| Crystal | Space group | System | Method | Remark | Result |
|---|---|---|---|---|---|
| freestanding HfO2 membrane with (001) faces and 6 cation layers, derived from the polar oIII polymorph (Pca2_1) | - | polar axis ∥ c, 1×2 cell (52 Å²), OH⁻ adsorption on the (+) face and H⁺ adsorption on the (−) face, 2 each per cell | r2SCAN+rVV10 | the same calculation in HSE06 missed its lab check; sensitive to the arrangement of H; the k-mesh can miss a band edge | ionisation energy (from the bulk band edge, polarization's positive face) 6.88 eV; ionisation energy (from the bulk band edge, polarization's negative face) 5.80 eV |
| a-InGaZnO4 | - | Ga atom (bonded to 4 O; 3.84 Å from the defect) at interstitial H (charge +1; as a hydroxyl; nearest metals Ga at 2.4 Å, Zn at 2.5 Å, In at 2.7 Å, Ga at 2.8 Å and In at 3.1 Å) | r2SCAN meta-GGA | such values missed their lab check; a learned potential made the glass | quadrupole coupling C_Q of ⁷¹Ga -16.5 MHz; field-gradient asymmetry η 0.59 |
| the fifth intermediate in the aqueous cleavage of the Ta-O bond of TaO(OH)2-OTaO(OH)2 (a cluster model of Ta2O5) by two HF | - | 3 further explicit waters, etchant at 1 mol/L, its parts already together, a path on which the metal first binds the new group; at this point: with the bond whole and a new group other than water on the metal | B3LYP-D4/C-PCM | - | Ta-O distance (bond to the leaving group) 2.643 Å |
| wurtzite ZnO | P63mc | P on Zn's site, charge +3, C3v symmetry, local vibrational mode: the 2nd highest of 3 found about its light atoms, mainly a stretch of O-P | r2SCAN meta-GGA | its lab check passed, but had no case like this; further local modes may be missing | harmonic wavenumber 922 cm-1; harmonic wavenumber (¹⁸O in place of ¹⁶O at an O 1.57 Å from the defect's P) 907 cm-1 |
| gaseous NF2 | - | name: nitrogen difluoride | ωB97M-V//ωB97X-D3(BJ) | not checked against measurements | vertical ionization energy 12.02 eV; adiabatic ionization energy 11.53 eV; vertical electron affinity 0.47 eV; adiabatic electron affinity 1.09 eV; anion vertical detachment energy 1.65 eV |
| bilayer of α-In2Se3-type Ga2S3 (fourfold side up) on α-In2Se3-type Ga2S3 (fourfold side down) midway between AbBcA BcAaB and AbBcA CaBbC stacking | - | sites labeled bottom to top, uppercase for anions and lowercase for cations | r2SCAN+rVV10 | not checked against measurements | energy relative to AbBcA BcAaB stacking 16.90 meV per unit cell; interlayer spacing between the facing atomic planes 3.267 Å |
| gaseous RuF(NH2)⁺ | - | quartet, cation of: amidofluororuthenium | ωB97X-D3(BJ) | - | Ru-F distance 1.792 Å; Ru-N distance 1.824 Å; F-Ru-N angle 121 degrees |
| monoclinic ZrO2 | P21/c | C on O's site next to Cl on O's site, charge -1, on the O site with 4 Zr at 2.15 to 2.27 Å and the O site with 3 Zr at 2.05 to 2.16 Å, atom: Zr with 5 O at 2.12 to 2.22 Å, 1 C at 2.19 Å and 1 Cl at 2.43 Å, 2.2 Å from the defect | PBEsol ΔSCF on r2SCAN geometries | such values missed their lab check, which had only other elements | core-level Zr 3d binding-energy shift (relative to the perfect crystal) -1.12 eV |